Relaxed structures from a DFT study of the reaction O-H* + Pt(acac)2 → O-Pt(acac)* + Hacac (first ligand exchange) on hydroxylated α-Al2O3(0001), with 15.3 bridging OH per nm²

They can include metastable forms, forms that only their symmetry keeps from distorting, and reference structures, such as a clean host or a free molecule. Many lattices were held, and may come from another functional. Learned potentials proposed many of the starting structures, and made any amorphous part.

A free molecule (10 C, 14 H, 4 O and 1 Pt atoms), relaxed in r2SCAN+rVV10:
29
pbc="F F F"
Pt 0 0.007 -0.005
C 2.944 1.271 2.757
C 2.333 0.679 1.521
O 1.056 0.724 1.508
C 3.157 0.15 0.522
C 2.752 -0.427 -0.687
C 3.78 -0.932 -1.655
O 1.549 -0.576 -1.092
H 4.03 1.2 2.756
H 2.65 2.321 2.839
H 2.547 0.758 3.636
H 4.223 0.193 0.701
H 4.792 -0.86 -1.258
H 3.716 -0.354 -2.582
H 3.558 -1.971 -1.911
C -3.778 0.92 1.662
C -2.75 0.425 0.688
O -1.547 0.587 1.085
C -3.155 -0.153 -0.52
C -2.334 -0.673 -1.526
C -2.947 -1.264 -2.761
O -1.057 -0.708 -1.519
H -3.69 0.358 2.595
H -3.577 1.968 1.9
H -4.792 0.821 1.277
H -4.222 -0.205 -0.694
H -4.034 -1.197 -2.752
H -2.65 -2.312 -2.845
H -2.555 -0.749 -3.641

A slab (49 Al, 10 C, 35 H, 88 O and 1 Pt atoms), relaxed in r2SCAN+rVV10 with the first 35 atoms held:
183
Lattice="12.5758 0 0 -6.2879 10.891 0 0 0 27.5" pbc="T T F"
Al 0.001 0 6
Al 8.085 1.556 6
Al 3.594 3.112 6
Al -0.897 4.668 6
Al 7.187 6.224 6
Al 2.696 7.78 6
Al -1.796 9.335 6
O 11.002 0.59 6.137
O 1.299 1.069 6.137
O 3.871 1.453 6.137
O 6.511 2.146 6.137
O 9.383 2.625 6.137
O -0.621 3.009 6.137
O 2.019 3.702 6.137
O 4.892 4.181 6.137
O 7.464 4.565 6.137
O -2.472 5.258 6.137
O 0.401 5.737 6.137
O 2.972 6.121 6.137
O 5.612 6.814 6.137
O -4.091 7.293 6.137
O -1.519 7.677 6.137
O 1.121 8.369 6.137
O 3.994 8.848 6.137
O 6.565 9.233 6.137
O -3.37 9.925 6.137
O -0.498 10.404 6.137
O 2.074 10.788 6.137
Al 5.39 1.038 7.002
Al 0.899 2.594 7.002
Al 8.984 4.149 7.002
Al 4.492 5.705 7.002
Al 0.001 7.261 7.002
Al -4.49 8.817 7.002
Al 3.594 10.373 7.002
Al 2.696 0.517 7.277
Al 10.78 2.073 7.28
Al 6.292 3.631 7.277
Al 1.796 5.192 7.28
Al -2.695 6.742 7.278
Al 5.389 8.298 7.283
Al 0.901 9.853 7.279
O 4.274 0.065 8.273
O 6.79 0.559 8.272
O 9.603 0.931 8.276
O -0.211 1.625 8.283
O 2.297 2.121 8.282
O 5.109 2.486 8.272
O 7.871 3.177 8.28
O 10.383 3.669 8.275
O 0.62 4.044 8.285
O 3.374 4.737 8.28
O 5.888 5.225 8.276
O 8.699 5.598 8.278
O -1.114 6.287 8.273
O 1.401 6.781 8.281
O 4.203 7.151 8.289
O 6.969 7.847 8.281
O -3.099 8.339 8.272
O -0.282 8.71 8.274
O 2.482 9.401 8.281
O 4.994 9.894 8.28
O -4.774 10.27 8.28
Al 3.601 3.116 9.126
Al -0.901 4.668 9.143
Al -1.798 9.331 9.144
Al 0.003 0.001 9.153
Al 8.093 1.55 9.151
Al 7.185 6.222 9.153
Al 2.693 7.784 9.18
Al 5.398 1.028 9.597
Al 0.904 2.601 9.615
Al 8.977 4.146 9.608
Al 4.488 5.711 9.606
Al -0.004 7.27 9.604
Al -4.496 8.815 9.608
Al 3.596 10.363 9.613
O 3.864 1.659 10.44
O 4.707 4.064 10.447
O -1.54 7.891 10.432
O -0.689 10.294 10.441
O 8.366 0.121 10.454
O 11.193 0.479 10.469
O 1.12 0.971 10.474
O 6.699 2.027 10.455
O 9.202 2.518 10.461
O -0.616 3.232 10.465
O 2.212 3.604 10.503
O 7.458 4.788 10.461
O -2.289 5.137 10.46
O 0.203 5.637 10.458
O 2.966 6.328 10.497
O 5.796 6.702 10.462
O 8.295 7.184 10.462
O 1.318 8.241 10.461
O 3.806 8.735 10.474
O 6.567 9.461 10.467
O -3.189 9.807 10.467
Al 2.697 0.501 11.387
Al 10.781 2.071 11.387
Al 6.306 3.616 11.387
Al 1.756 5.229 11.394
Al -2.694 6.736 11.374
Al 5.385 8.301 11.393
Al 0.905 9.849 11.368
Al 12.558 0.021 11.724
Al 8.067 1.571 11.722
Al 3.615 3.058 11.654
Al -0.919 4.675 11.706
Al 7.162 6.241 11.722
Al -1.808 9.344 11.709
Al 2.649 7.763 11.797
O 5.131 2.646 12.546
H 4.213 5.23 12.527
O -0.262 8.894 12.472
O 6.938 0.442 12.588
H 4.846 0.583 12.636
O 9.613 1.102 12.563
O -0.41 1.547 12.633
O 2.484 2.024 12.633
H 0.343 2.164 12.642
O 7.665 3.099 12.61
O -2.032 3.552 12.611
O 0.643 4.229 12.585
O 3.376 4.679 12.577
O 5.996 5.119 12.567
O 8.706 5.762 12.557
O -1.311 6.202 12.608
H -0.54 6.8 12.595
O 4.239 7.331 12.568
O 6.77 7.764 12.625
O -2.924 8.213 12.611
H 7.532 8.37 12.646
O 2.273 9.328 12.619
O 5.148 9.786 12.613
H 3.043 9.924 12.635
O -4.759 10.447 12.571
O -2.213 10.875 12.614
H 8.405 3.729 12.65
O 1.592 6.615 12.718
H 7.308 0.084 13.4
H 2.92 1.717 13.436
H -1.627 3.266 13.434
H 0.674 4.698 13.432
H -2.499 7.899 13.415
H 0.045 8.746 13.379
H 5.529 9.483 13.441
H 9.766 1.36 13.472
H 5.255 2.957 13.453
H 6.17 4.87 13.483
H 8.86 6.009 13.47
H 4.379 7.501 13.501
H -4.592 10.707 13.477
H 3.132 4.632 13.566
Pt 1.508 6.486 14.762
O 0.562 8.222 14.823
H -1.249 10.006 14.772
O 2.528 4.752 14.854
H 0.478 2.805 15.021
O 5.162 3.943 15.064
H 0.098 10.858 15.507
C 2.274 3.727 15.631
C -0.625 10.051 15.67
C 0.842 3.373 15.888
C 0.105 8.762 15.896
C 4.699 3.226 15.963
H 0.229 4.272 15.979
C 3.298 2.961 16.145
H 6.569 2.304 16.458
H -1.235 10.318 16.534
O 1.493 6.278 16.744
H 3.016 2.165 16.825
H 0.731 2.754 16.779
C 5.656 2.619 16.967
C 0.263 8.267 17.189
H 5.224 1.788 17.528
C 0.939 7.097 17.55
H 5.934 3.402 17.68
H -0.17 8.853 17.99
C 1.045 6.7 18.993
H 0.454 5.794 19.161
H 2.083 6.456 19.229
H 0.688 7.483 19.661

A slab (49 Al, 10 C, 35 H, 88 O and 1 Pt atoms), relaxed in r2SCAN+rVV10 with the first 35 atoms held:
183
Lattice="12.5758 0 0 -6.2879 10.891 0 0 0 27.5" pbc="T T F"
Al 0.001 0 6
Al 8.085 1.556 6
Al 3.594 3.112 6
Al -0.897 4.668 6
Al 7.187 6.224 6
Al 2.696 7.78 6
Al -1.796 9.335 6
O 11.002 0.59 6.137
O 1.299 1.069 6.137
O 3.871 1.453 6.137
O 6.511 2.146 6.137
O 9.383 2.625 6.137
O -0.621 3.009 6.137
O 2.019 3.702 6.137
O 4.892 4.181 6.137
O 7.464 4.565 6.137
O -2.472 5.258 6.137
O 0.401 5.737 6.137
O 2.972 6.121 6.137
O 5.612 6.814 6.137
O -4.091 7.293 6.137
O -1.519 7.677 6.137
O 1.121 8.369 6.137
O 3.994 8.848 6.137
O 6.565 9.233 6.137
O -3.37 9.925 6.137
O -0.498 10.404 6.137
O 2.074 10.788 6.137
Al 5.39 1.038 7.002
Al 0.899 2.594 7.002
Al 8.984 4.149 7.002
Al 4.492 5.705 7.002
Al 0.001 7.261 7.002
Al -4.49 8.817 7.002
Al 3.594 10.373 7.002
Al 2.696 0.519 7.277
Al 10.78 2.074 7.279
Al 6.289 3.631 7.277
Al 1.797 5.19 7.282
Al -2.694 6.742 7.278
Al 5.388 8.298 7.281
Al 0.9 9.853 7.28
O 4.274 0.065 8.275
O 6.789 0.56 8.275
O 9.601 0.933 8.277
O -0.215 1.625 8.281
O 2.296 2.116 8.275
O 5.107 2.487 8.273
O 7.871 3.178 8.279
O 10.383 3.671 8.279
O 0.616 4.044 8.281
O 3.373 4.737 8.281
O 5.888 5.227 8.272
O 8.701 5.6 8.275
O -1.111 6.287 8.279
O 1.399 6.782 8.284
O 4.203 7.153 8.288
O 6.969 7.846 8.278
O -3.096 8.339 8.272
O -0.28 8.71 8.275
O 2.48 9.402 8.282
O 4.992 9.894 8.277
O -4.774 10.268 8.278
Al 0.001 0 9.148
Al 8.09 1.552 9.15
Al 3.593 3.114 9.14
Al -0.893 4.669 9.15
Al 7.184 6.22 9.142
Al -1.792 9.33 9.143
Al 2.693 7.782 9.176
Al 5.392 1.036 9.6
Al 0.9 2.599 9.609
Al 8.983 4.148 9.6
Al 4.475 5.71 9.614
Al 0.005 7.261 9.614
Al -4.496 8.816 9.602
Al 3.592 10.367 9.61
O 3.869 1.673 10.447
O 4.71 4.069 10.44
O -1.535 7.892 10.436
O -0.69 10.3 10.449
O 8.364 0.127 10.456
O 11.191 0.477 10.465
O 1.113 0.964 10.461
O 6.701 2.036 10.46
O 9.2 2.522 10.465
O -0.618 3.232 10.469
O 2.193 3.586 10.48
O 7.467 4.79 10.452
O -2.289 5.14 10.463
O 0.217 5.636 10.486
O 2.961 6.343 10.496
O 5.794 6.702 10.462
O 8.297 7.188 10.457
O 1.312 8.253 10.47
O 3.805 8.744 10.47
O 6.564 9.457 10.461
O -3.189 9.807 10.464
Al 2.698 0.511 11.363
Al 10.783 2.068 11.381
Al 6.291 3.63 11.363
Al -2.692 6.739 11.365
Al 5.382 8.3 11.383
Al 0.904 9.863 11.377
Al 1.797 5.197 11.462
Al 12.56 0.018 11.714
Al 8.07 1.579 11.722
Al 3.582 3.116 11.686
Al -0.924 4.674 11.711
Al 7.163 6.251 11.702
Al -1.813 9.349 11.707
Al 2.651 7.773 11.774
O 5.124 2.654 12.547
O -0.268 8.967 12.504
O 6.939 0.469 12.597
H 4.853 0.576 12.618
O 9.614 1.096 12.557
O -0.415 1.54 12.629
O 2.474 1.984 12.618
O 7.679 3.114 12.626
O -2.044 3.545 12.61
H 8.438 3.726 12.613
O 0.597 4.243 12.637
O 3.192 4.618 12.584
O 6.045 5.105 12.583
H 3.915 5.266 12.637
O 8.702 5.775 12.568
O -1.318 6.203 12.617
H -0.511 6.749 12.601
O 4.235 7.337 12.575
O 6.771 7.768 12.621
O -2.914 8.208 12.618
H 7.524 8.385 12.64
O 2.277 9.337 12.623
O 5.155 9.782 12.616
H 3.038 9.943 12.634
O -4.76 10.433 12.563
O -2.216 10.882 12.613
H 0.336 2.157 12.662
O 1.587 6.668 12.75
H 0.023 8.531 13.312
H 7.284 0.086 13.408
H 2.97 1.621 13.359
H 5.255 2.968 13.444
H -1.608 3.257 13.417
H 0.674 4.766 13.446
H 6.513 4.814 13.369
H -2.435 7.868 13.38
H 5.58 9.476 13.423
H 9.793 1.34 13.466
H 8.825 6.12 13.454
H 4.327 7.666 13.471
H -4.608 10.74 13.458
H 1.983 3.389 14.415
H -1.339 9.777 14.729
Pt 1.848 6.643 14.764
O 0.238 7.781 14.797
O 3.564 5.575 14.988
H 7.795 3.543 15.055
H 5.227 6.003 15.13
C 2.322 3.57 15.445
C 3.574 4.36 15.374
O 6.118 5.699 15.445
H -2.329 8.532 15.472
C -1.451 9.169 15.632
C 4.812 3.748 15.715
C 6.013 4.415 15.738
H 2.477 2.615 15.95
C -0.247 8.308 15.864
H 4.805 2.701 15.991
C 7.31 3.755 16.02
H 1.545 4.147 15.952
H 7.173 2.809 16.544
H -1.654 9.805 16.494
H 7.962 4.417 16.592
O 2.059 6.648 16.766
C 0.23 8.12 17.161
C 1.308 7.318 17.549
H -0.302 8.638 17.949
C 1.651 7.181 19.004
H 2.728 7.297 19.14
H 1.388 6.175 19.344
H 1.121 7.908 19.619

A slab (49 Al, 10 C, 35 H, 88 O and 1 Pt atoms), relaxed in r2SCAN+rVV10 with the first 35 atoms held:
183
Lattice="12.5758 0 0 -6.2879 10.891 0 0 0 27.5" pbc="T T F"
Al 0.001 0 6
Al 8.085 1.556 6
Al 3.594 3.112 6
Al -0.897 4.668 6
Al 7.187 6.224 6
Al 2.696 7.78 6
Al -1.796 9.335 6
O 11.002 0.59 6.137
O 1.299 1.069 6.137
O 3.871 1.453 6.137
O 6.511 2.146 6.137
O 9.383 2.625 6.137
O -0.621 3.009 6.137
O 2.019 3.702 6.137
O 4.892 4.181 6.137
O 7.464 4.565 6.137
O -2.472 5.258 6.137
O 0.401 5.737 6.137
O 2.972 6.121 6.137
O 5.612 6.814 6.137
O -4.091 7.293 6.137
O -1.519 7.677 6.137
O 1.121 8.369 6.137
O 3.994 8.848 6.137
O 6.565 9.233 6.137
O -3.37 9.925 6.137
O -0.498 10.404 6.137
O 2.074 10.788 6.137
Al 5.39 1.038 7.002
Al 0.899 2.594 7.002
Al 8.984 4.149 7.002
Al 4.492 5.705 7.002
Al 0.001 7.261 7.002
Al -4.49 8.817 7.002
Al 3.594 10.373 7.002
Al 2.696 0.517 7.277
Al 10.78 2.073 7.28
Al 6.292 3.631 7.277
Al 1.796 5.192 7.28
Al -2.695 6.742 7.278
Al 5.389 8.299 7.284
Al 0.901 9.853 7.279
O 4.274 0.065 8.273
O 6.79 0.559 8.272
O 9.603 0.931 8.276
O -0.211 1.624 8.283
O 2.297 2.121 8.282
O 5.109 2.486 8.272
O 7.871 3.177 8.279
O 10.382 3.669 8.274
O 0.62 4.044 8.285
O 3.374 4.737 8.28
O 5.887 5.226 8.275
O 8.699 5.598 8.277
O -1.114 6.287 8.272
O 1.401 6.781 8.282
O 4.202 7.151 8.289
O 6.969 7.847 8.28
O -3.099 8.34 8.271
O -0.282 8.71 8.274
O 2.482 9.4 8.282
O 4.993 9.893 8.28
O -4.774 10.27 8.28
Al 3.602 3.116 9.125
Al -0.901 4.668 9.142
Al -1.798 9.331 9.144
Al 0.003 0.001 9.154
Al 8.093 1.55 9.151
Al 7.185 6.222 9.151
Al 2.693 7.784 9.181
Al 5.398 1.028 9.597
Al 0.904 2.601 9.615
Al 8.977 4.146 9.606
Al 4.487 5.711 9.605
Al -0.004 7.269 9.604
Al -4.497 8.815 9.609
Al 3.596 10.362 9.614
O 3.864 1.66 10.439
O 4.707 4.064 10.445
O -1.541 7.891 10.431
O -0.689 10.294 10.441
O 8.366 0.12 10.455
O 11.193 0.478 10.469
O 1.12 0.972 10.474
O 6.7 2.027 10.455
O 9.202 2.517 10.46
O -0.616 3.232 10.464
O 2.212 3.604 10.502
O 7.458 4.788 10.459
O -2.288 5.137 10.458
O 0.203 5.637 10.458
O 2.965 6.328 10.498
O 5.796 6.703 10.46
O 8.295 7.184 10.461
O 1.317 8.24 10.464
O 3.805 8.735 10.475
O 6.567 9.462 10.467
O -3.19 9.807 10.468
Al 2.697 0.502 11.388
Al 10.781 2.07 11.386
Al 6.307 3.617 11.384
Al 1.755 5.228 11.395
Al -2.694 6.736 11.373
Al 5.384 8.3 11.393
Al 0.904 9.849 11.369
Al 12.558 0.02 11.725
Al 8.067 1.571 11.723
Al 3.616 3.059 11.653
Al -0.92 4.674 11.704
Al 7.162 6.242 11.72
Al -1.809 9.344 11.708
Al 2.648 7.761 11.802
O 5.133 2.647 12.544
H 4.218 5.231 12.518
O -0.262 8.895 12.471
O 6.939 0.443 12.593
H 4.847 0.579 12.641
O 9.613 1.101 12.562
O -0.411 1.549 12.631
O 2.485 2.026 12.632
H 0.342 2.166 12.637
O 7.666 3.1 12.608
O -2.033 3.553 12.609
H 8.406 3.73 12.649
O 0.642 4.229 12.585
O 3.38 4.681 12.574
O 5.996 5.12 12.561
O 8.706 5.762 12.554
O -1.311 6.202 12.606
H -0.54 6.799 12.593
O 4.24 7.331 12.568
O 6.77 7.764 12.624
O -2.924 8.212 12.611
H 7.531 8.37 12.65
O 2.27 9.326 12.625
O 5.148 9.786 12.612
H 3.04 9.921 12.642
O -4.76 10.45 12.576
O -2.214 10.874 12.614
O 1.594 6.61 12.726
H 7.313 0.08 13.4
H 2.92 1.725 13.438
H 5.264 2.966 13.446
H -1.634 3.27 13.436
H 0.669 4.704 13.429
H -2.503 7.893 13.415
H 0.04 8.736 13.377
H 5.527 9.48 13.44
H 9.77 1.358 13.471
H 6.161 4.875 13.48
H 8.858 5.999 13.47
H 4.388 7.494 13.501
H -4.6 10.727 13.479
H 3.143 4.642 13.564
Pt 1.495 6.462 14.77
O 0.51 8.176 14.827
H -1.406 9.87 14.768
H 0.496 2.854 14.921
O 2.554 4.752 14.863
O 5.188 3.992 15.043
H -0.082 10.773 15.469
C 2.311 3.69 15.59
C -0.775 9.945 15.658
C 0.886 3.311 15.84
C 4.743 3.202 15.889
C 0 8.684 15.892
C 3.347 2.908 16.059
H 0.281 4.193 16.058
H 6.61 2.229 16.267
H -1.383 10.203 16.525
H 0.797 2.586 16.649
H 3.078 2.071 16.693
C 5.722 2.53 16.827
O 1.457 6.244 16.753
C 0.139 8.18 17.183
H 5.299 1.678 17.36
H 6.043 3.273 17.566
C 0.857 7.037 17.552
H -0.337 8.74 17.977
C 0.973 6.658 19
H 0.658 5.621 19.134
H 2.023 6.717 19.304
H 0.379 7.307 19.642

A slab (49 Al, 10 C, 35 H, 88 O and 1 Pt atoms), relaxed in r2SCAN+rVV10 with the first 35 atoms held:
183
Lattice="12.5758 0 0 -6.2879 10.891 0 0 0 27.5" pbc="T T F"
Al 0.001 0 6
Al 8.085 1.556 6
Al 3.594 3.112 6
Al -0.897 4.668 6
Al 7.187 6.224 6
Al 2.696 7.78 6
Al -1.796 9.335 6
O 11.002 0.59 6.137
O 1.299 1.069 6.137
O 3.871 1.453 6.137
O 6.511 2.146 6.137
O 9.383 2.625 6.137
O -0.621 3.009 6.137
O 2.019 3.702 6.137
O 4.892 4.181 6.137
O 7.464 4.565 6.137
O -2.472 5.258 6.137
O 0.401 5.737 6.137
O 2.972 6.121 6.137
O 5.612 6.814 6.137
O -4.091 7.293 6.137
O -1.519 7.677 6.137
O 1.121 8.369 6.137
O 3.994 8.848 6.137
O 6.565 9.233 6.137
O -3.37 9.925 6.137
O -0.498 10.404 6.137
O 2.074 10.788 6.137
Al 5.39 1.038 7.002
Al 0.899 2.594 7.002
Al 8.984 4.149 7.002
Al 4.492 5.705 7.002
Al 0.001 7.261 7.002
Al -4.49 8.817 7.002
Al 3.594 10.373 7.002
Al 2.696 0.517 7.276
Al 10.778 2.075 7.277
Al 6.291 3.633 7.28
Al 1.797 5.189 7.279
Al -2.696 6.742 7.28
Al 5.391 8.298 7.283
Al 0.9 9.856 7.279
O 4.278 0.067 8.277
O 6.79 0.562 8.275
O 9.601 0.933 8.275
O -0.213 1.621 8.279
O 2.299 2.111 8.27
O 5.109 2.487 8.274
O 7.869 3.18 8.278
O 10.381 3.67 8.272
O 0.616 4.045 8.279
O 3.371 4.738 8.286
O 5.885 5.226 8.276
O 8.699 5.6 8.277
O -1.109 6.289 8.278
O 1.401 6.783 8.285
O 4.197 7.15 8.291
O 6.971 7.848 8.275
O -3.092 8.34 8.273
O -0.276 8.71 8.281
O 2.476 9.403 8.283
O 4.991 9.894 8.276
O -4.771 10.268 8.276
Al 3.599 3.106 9.132
Al -0.904 4.663 9.144
Al -1.794 9.335 9.148
Al 8.091 1.559 9.153
Al 7.183 6.224 9.156
Al 2.691 7.787 9.166
Al -6.284 10.884 9.152
Al 5.402 1.036 9.604
Al 0.887 2.579 9.595
Al 8.975 4.154 9.61
Al 4.487 5.712 9.62
Al 0 7.269 9.608
Al -4.488 8.817 9.606
Al 3.596 10.379 9.609
O 2.21 3.556 10.443
O 5.801 6.716 10.444
O -1.528 7.898 10.445
O 8.364 0.131 10.451
O 11.194 0.486 10.463
O 1.121 0.966 10.464
O 3.881 1.665 10.46
O 6.694 2.04 10.467
O 9.202 2.525 10.458
O -0.619 3.242 10.452
O 4.692 4.071 10.459
O 7.461 4.792 10.46
O -2.282 5.15 10.455
O 0.227 5.648 10.474
O 2.941 6.331 10.522
O 8.298 7.188 10.456
O 1.319 8.238 10.493
O 3.811 8.741 10.454
O 6.574 9.468 10.454
O -3.178 9.811 10.465
O -0.678 10.296 10.452
Al 1.791 5.11 11.314
Al 2.705 0.505 11.379
Al 10.784 2.084 11.384
Al 6.295 3.644 11.412
Al -2.708 6.746 11.377
Al 5.415 8.314 11.385
Al 0.908 9.862 11.375
Al -0.011 0.031 11.723
Al 8.063 1.588 11.722
Al 3.609 3.094 11.687
Al -0.928 4.707 11.715
Al 7.159 6.236 11.733
Al -1.796 9.345 11.716
Al 2.711 7.84 11.757
O 0.624 4.279 12.536
O 8.708 5.762 12.546
O 4.276 7.364 12.523
O -0.245 8.85 12.508
O 6.933 0.445 12.593
H 4.861 0.589 12.633
O 9.611 1.115 12.561
O -0.409 1.56 12.621
O 2.481 1.996 12.628
H 0.344 2.175 12.63
O 5.119 2.672 12.596
O 7.66 3.104 12.614
O -2.03 3.567 12.606
O 3.179 4.631 12.575
O 6.035 5.112 12.601
H 5.13 5.464 12.622
O -1.335 6.229 12.609
H -0.636 6.904 12.632
O 6.786 7.778 12.609
O -2.937 8.232 12.603
H 7.552 8.377 12.637
O 2.29 9.374 12.597
O 5.148 9.803 12.588
H 3.042 9.992 12.627
O -4.753 10.447 12.561
O -2.193 10.875 12.623
H 8.387 3.747 12.669
O 1.786 6.741 13.014
H 2.612 6.29 13.28
H 7.313 0.111 13.411
H 2.953 1.66 13.398
H 5.31 3.092 13.439
H -1.635 3.292 13.438
H 2.788 4.409 13.429
H -2.565 7.928 13.437
H -0.002 8.953 13.44
H 5.457 9.48 13.439
H 9.77 1.372 13.47
H 0.764 4.437 13.48
H 8.851 5.964 13.471
H 4.428 7.351 13.48
H -4.599 10.698 13.472
H -1.151 10.599 14.849
O 1.596 4.766 15.008
O 4.004 6.451 14.993
Pt 1.132 6.733 15.021
O 0.517 8.619 15.03
H 6.476 5.064 15.149
H 1.38 2.261 15.29
H 6.604 0.331 15.599
C 2.419 4.063 15.747
C 4.479 5.521 15.658
C -0.547 10.567 15.764
C 5.95 5.536 15.99
C -0.08 9.168 16.027
C 3.719 4.372 16.079
H 6.3 6.567 16.054
C 1.815 2.754 16.166
H 5.161 0.069 16.599
H 2.538 2.093 16.644
H 4.241 3.637 16.682
H 0.989 2.951 16.858
H 6.186 4.989 16.906
O 0.646 6.418 16.9
C -0.3 8.574 17.269
C 0.075 7.282 17.646
H -0.8 9.178 18.016
H -0.806 5.89 18.996
C -0.193 6.794 19.039
H 0.753 6.519 19.514
H -0.696 7.544 19.646

A slab (49 Al, 10 C, 35 H, 88 O and 1 Pt atoms), relaxed in r2SCAN+rVV10 with the first 35 atoms held:
183
Lattice="12.5758 0 0 -6.2879 10.891 0 0 0 27.5" pbc="T T F"
Al 0.001 0 6
Al 8.085 1.556 6
Al 3.594 3.112 6
Al -0.897 4.668 6
Al 7.187 6.224 6
Al 2.696 7.78 6
Al -1.796 9.335 6
O 11.002 0.59 6.137
O 1.299 1.069 6.137
O 3.871 1.453 6.137
O 6.511 2.146 6.137
O 9.383 2.625 6.137
O -0.621 3.009 6.137
O 2.019 3.702 6.137
O 4.892 4.181 6.137
O 7.464 4.565 6.137
O -2.472 5.258 6.137
O 0.401 5.737 6.137
O 2.972 6.121 6.137
O 5.612 6.814 6.137
O -4.091 7.293 6.137
O -1.519 7.677 6.137
O 1.121 8.369 6.137
O 3.994 8.848 6.137
O 6.565 9.233 6.137
O -3.37 9.925 6.137
O -0.498 10.404 6.137
O 2.074 10.788 6.137
Al 5.39 1.038 7.002
Al 0.899 2.594 7.002
Al 8.984 4.149 7.002
Al 4.492 5.705 7.002
Al 0.001 7.261 7.002
Al -4.49 8.817 7.002
Al 3.594 10.373 7.002
Al 2.696 0.517 7.276
Al 10.778 2.074 7.277
Al 6.291 3.633 7.28
Al 1.797 5.189 7.278
Al -2.696 6.742 7.28
Al 5.391 8.298 7.283
Al 0.9 9.856 7.279
O 4.278 0.067 8.277
O 6.79 0.562 8.275
O 9.602 0.933 8.274
O -0.213 1.62 8.279
O 2.298 2.111 8.269
O 5.109 2.488 8.274
O 7.87 3.179 8.278
O 10.381 3.67 8.271
O 0.616 4.045 8.278
O 3.371 4.738 8.286
O 5.885 5.226 8.276
O 8.699 5.6 8.277
O -1.11 6.289 8.278
O 1.401 6.783 8.285
O 4.197 7.149 8.291
O 6.971 7.848 8.275
O -3.092 8.34 8.273
O -0.276 8.711 8.281
O 2.476 9.403 8.283
O 4.991 9.894 8.277
O -4.771 10.268 8.277
Al 3.599 3.106 9.132
Al -0.904 4.664 9.143
Al -1.794 9.335 9.149
Al 8.091 1.559 9.153
Al 7.183 6.225 9.156
Al 2.691 7.787 9.167
Al -6.284 10.884 9.152
Al 5.403 1.036 9.605
Al 0.887 2.578 9.594
Al 8.975 4.154 9.609
Al 4.487 5.712 9.62
Al 0 7.27 9.608
Al -4.488 8.817 9.606
Al 3.596 10.378 9.61
O 8.364 0.132 10.45
O 2.21 3.555 10.441
O 5.801 6.716 10.445
O -1.526 7.899 10.446
O 11.194 0.485 10.464
O 1.121 0.966 10.465
O 3.882 1.665 10.46
O 6.694 2.041 10.466
O 9.203 2.525 10.457
O -0.62 3.241 10.451
O 4.692 4.072 10.459
O 7.461 4.792 10.46
O -2.282 5.15 10.454
O 0.226 5.648 10.47
O 2.94 6.33 10.523
O 8.298 7.189 10.456
O 1.318 8.237 10.494
O 3.811 8.739 10.456
O 6.573 9.468 10.455
O -3.177 9.811 10.465
O -0.678 10.296 10.453
Al 1.789 5.108 11.31
Al 2.706 0.505 11.381
Al 10.784 2.084 11.385
Al 6.295 3.644 11.411
Al -2.708 6.747 11.377
Al 5.415 8.314 11.388
Al 0.908 9.862 11.376
Al -0.01 0.031 11.724
Al 8.063 1.589 11.72
Al 3.609 3.094 11.687
Al -0.928 4.707 11.713
Al 7.16 6.237 11.732
Al -1.796 9.346 11.719
Al 2.71 7.838 11.76
O 0.623 4.28 12.532
O 8.708 5.762 12.546
O 4.275 7.364 12.527
O -0.246 8.851 12.514
O 6.934 0.446 12.591
H 4.86 0.59 12.636
O 9.61 1.117 12.562
O -0.408 1.561 12.621
O 2.48 1.997 12.627
H 0.344 2.177 12.628
O 5.119 2.673 12.596
O 7.661 3.106 12.612
O -2.031 3.567 12.605
O 3.176 4.632 12.575
O 6.035 5.112 12.6
H 5.131 5.464 12.622
O -1.334 6.228 12.606
H -0.635 6.903 12.633
O 6.786 7.778 12.609
O -2.935 8.23 12.604
H 7.553 8.376 12.638
O 2.293 9.376 12.594
O 5.149 9.803 12.589
H 3.045 9.994 12.623
O -4.751 10.447 12.561
O -2.193 10.876 12.625
H 8.388 3.749 12.667
O 1.779 6.749 13.016
H 2.597 6.288 13.292
H 7.318 0.111 13.407
H 2.948 1.663 13.4
H 5.311 3.09 13.44
H -1.636 3.295 13.439
H 2.794 4.401 13.43
H -2.554 7.925 13.434
H -0.006 8.976 13.444
H 5.456 9.481 13.44
H 9.765 1.379 13.47
H 0.756 4.452 13.477
H 8.851 5.966 13.471
H 4.428 7.338 13.483
H -4.592 10.689 13.473
H -0.916 10.781 14.921
O 1.492 4.792 15.012
O 3.974 6.387 14.992
Pt 1.122 6.777 15.022
O 0.595 8.691 15.034
H 6.414 5.097 15.085
H 1.231 2.274 15.223
H 6.9 0.424 15.62
C 2.3 4.046 15.722
C 4.412 5.433 15.651
C -0.283 10.714 15.813
C 3.615 4.302 16.048
C 5.88 5.404 15.994
C 1.659 2.747 16.114
C 0.105 9.287 16.062
H 6.216 6.414 16.239
H 2.359 2.063 16.594
H 4.113 3.537 16.633
H 5.48 0.25 16.667
H 0.825 2.952 16.794
H 6.121 4.714 16.804
O 0.647 6.487 16.906
C -0.076 8.72 17.322
C 0.197 7.397 17.68
H -0.477 9.363 18.095
H -0.592 5.995 19.076
C -0.033 6.933 19.087
H 0.932 6.728 19.561
H -0.568 7.673 19.68
